{"compound": "Si-C bond-breaking step in wet etching of low-k OSG (modeled by the Si(OH)3-CH3 cluster) by aqueous F⁻", "system": "2 further explicit waters, etchant at 1 mol/L, associative path", "method": "DLPNO-CCSD(T)/CBS//B3LYP-D4 plus ωB97M-V/SMD solvation", "remark": "this method missed its lab check", "Gibbs energy change ΔG for forming the prereaction complex from the separated reactants at 25 °C [kJ/mol]": 1.6, "activation free energy from the separated reactants to the first transition state (Si–F bond formation) at 25 °C [kJ/mol]": 46.0, "G_rel of the intermediate (adduct, 25 °C, separated reactants as reference) [kJ/mol]": 28.8, "ΔG of TS2 vs. separated reactants (Si–C cleavage + H transfer, 25 °C) [kJ/mol]": 144.0, "Gibbs free energy of the product complex relative to the separated reactants at 25 °C [kJ/mol]": -71.1}